Simulation summary

At the AM05 level, LaAuZnSb2 (P3m1) (remark: doubtful: the gap is so narrow that the bands may be crossed or inverted) shows a calculated band gap of 0.1 eV.

At the WC level, BeZnSe2 (P3m1) (-4.5% uniaxial strain along [0001], other dimensions held) shows an energy relative to the unstrained cell of 21.64 meV/atom and a uniaxial stress, positive in tension of -7.727 GPa.

According to optB88-vdW, LaRu2In2B (P4/mmm) has a density of states within about 0.2 eV of the Fermi level of 0.375 states/eV per atom.

At the r2SCAN level, Ti3NbIr2 (Cmmm) shows a volume of 15 Å³/atom.

At the HSE06 level, Sc2In3YN6 (C2/m) shows a calculated smallest direct gap of 3.406 eV.

According to r2SCAN, MgCd3SeS3 (Amm2) has a volume of 26 Å³/atom.

At the HSE06 level, ZrTiV2Si2 (P4mm) (on the lattice of ZrTiTa2Si2) shows a lowest optical phonon at the zone centre (negative if imaginary) of 128.1 cm⁻¹.

According to BEEF-vdW, SrCaPt3Zn (R3m) has a density of states within about 0.2 eV of the Fermi level of 0.325 states/eV per atom.

At the r2SCAN level, CaLaIrGa (Amm2) shows a formation energy of -0.7 eV/atom.

According to HSE06, BaSr5SSe3Te2 (Cm) has a lattice constant a of 19.89 Å, a lattice constant b of 4.537 Å, a lattice constant c of 9.115 Å, a density of 4.562 g/cm³, a mean distance to the nearest neighbour of 3.156 Å and a β of the conventional cell of 103.3 °.

According to optB88-vdW, Rb2SrMgSb2 (P-4m2) (remark: doubtful: it includes the strain energy of another functional's geometry) has a formation energy of -0.8 eV/atom.

At the MS2 level, BaMg2Cu2 (I4/mmm) (constrained to the CaMg2Cu2 lattice) shows a density of states within about 0.2 eV of the Fermi level of 0.516 states/eV per atom.

At the mBEEF level, Mg3ZnO2S2 (Pmm2) (remark: doubtful: the cell and its end members may not have kept one structure) shows an energy of mixing from Mg2OS and Zn2OS in the Pmmn structure of -33.14 meV/atom.

According to PBEsol, half-Heusler YNiBi has a volume of 22 Å³/atom.

According to r2SCAN, K2SCl4 (I4/mmm) (remark: doubtful) has a hole mass (harmonic mean over directions) of 7.258 m_e.

According to PBEsol+U, Cu2MnZrSe4 (Fmm2) has a largest spin moment on one atom of 4.441 μB.

According to MACE-MPA-0 (machine-learned potential), Ca2WO5 (C2/c) has a shear modulus (Hill average) of 53.80 GPa, a Young's modulus (Hill average) of 131.4 GPa, a highest zone-centre vibration of the computed cell of 829.3 cm⁻¹, a Poisson's ratio (Hill average) of 0.221, a longitudinal speed of sound in a polycrystal of 5.383 km/s and a transverse speed of sound in a polycrystal of 3.221 km/s.

According to HSE06, ZrZnSb2 (Amm2) (constrained to the ZrAlSb2 lattice) has a calculated band gap of 0.0 eV.

At the LDA level, CsCl-type NiAl shows a density of states within about 0.4 eV of the Fermi level of 0.415 states/eV per atom.

At the MS0 level, HfTiN2O (I4mm) (remark: doubtful) shows a hole mass (harmonic mean over directions) of 0.544 m_e.

At the HSE06 level, Nb3VAu4 (I4/mmm) shows a volume of 17 Å³/atom.

According to r2SCAN, CsPbTlCl6 (P312) has a lattice constant a of 7.255 Å, a lattice constant c of 7.531 Å, a density of 3.663 g/cm³ and a mean distance to the nearest neighbour of 2.748 Å.

According to r2SCAN, CuHg2BSe4 (I-4) (remark: without LO-TO splitting) has a highest zone-center phonon of 536 cm-1.

At the RS-DDH level, AlB2N3 (I-4m2) (+1% (001) biaxial strain) shows a calculated band gap of 5.0 eV.

According to PBEsol+D3(BJ), CaLiPb (I4/mmm) (remark: doubtful: it includes the strain energy of another functional's geometry) has a formation energy of -0.4 eV/atom.

At the PBEsol level, PdCuZn2 (Pmmn) shows a resistivity at 300 K of 6 μΩ cm.

At the PBEsol level, Zr3AuZn2 (P4/mmm) shows a lowest optical phonon at the zone centre (negative if imaginary) of 64.86 cm⁻¹.

According to PBEsol, CdTiTa (P4/nmm) has a density of states within about 0.2 eV of the Fermi level of 0.763 states/eV per atom, a shear modulus (Hill average) of 52.84 GPa, a Young's modulus (Hill average) of 137.6 GPa, an elastic constant C11 of 188.1 GPa, an elastic constant C12 of 88.53 GPa and an elastic constant C13 of 97.03 GPa.

According to PBEsol, Zn4Pt2GaSi (P-6m2) has a lowest optical phonon at the zone centre (negative if imaginary) of 46.62 cm⁻¹, a resistivity from phonons at 300 K (in the basal plane) of 9.305 μΩ cm, a resistivity from phonons at 300 K (along c) of 71.59 μΩ cm, an electron-phonon coupling constant λ of 0.306 and an electrons' mean free path at 300 K of 14.69 nm.

According to PBEsol, SrAg5 (F-43m) (at 1.5 GPa) has a density of states within about 0.2 eV of the Fermi level of 0.509 states/eV per atom.

At the vdW-DF-cx level, GaAl3N2As2 (P3m1) (constrained to the GaAl3N2P2 lattice) shows a calculated band gap of 0.0 eV.

According to rSCAN, ordered Sr0.8Ba0.2Te (I4/mmm) has a hole mass (harmonic mean over directions) of 0.385 m_e.